We ran LDA on tetragonal Ag2AlCu2GaTi2 [P-4m2] (remark: doubtful: it includes the strain energy of another functional's geometry) and found that its ΔE_mix vs. F-43m TiAgCuAl and F-43m TiAgCuGa is -2.227 meV atom⁻¹.